Calculated properties

r2SCAN+SOC predicts that the (001) face of monoclinic Mg2La3In4 in C2/m (thickness t = 17.2 Å) has a DOS within ~0.2 eV of EF of 0.607 states/eV per atom.
HSE06 hybrid DFT predicts that monoclinic Ta3W2Mo in P2/m has a DOS within ~0.2 eV of EF of 0.612 states/eV per atom.
HSE06 hybrid DFT gives the (110) surface of Ta5W4Pt in P4/mmm (4.6 Å film) a DOS within ~0.2 eV of EF of 0.863 states/eV per atom.
MS-PBEl predicts that the (10-11) face of rhombohedral Pd2AuSn4 in R-3m (thickness t = 11.2 Å) has a DOS within ~0.2 eV of EF of 0.312 states/eV per atom.